r2SCAN with HSE06 band edges gives a vacancy on the Sr sublattice (VSr) in SrZr(PO$_4$)$_2$ (No. 2) a free-to-bound emission linewidth at room temperature (electron capture in charge state -1) of 0.88 eV.
r2SCAN with HSE06 band edges predicts that a Ni dopant on a Zr site (NiZr) in Ba$_6$SrZr(BO$_3$)$_6$ (No. 148) (remark: further charges may be stable) has a free-to-bound emission linewidth at room temperature (electron capture in charge state -1) of 0.71 eV.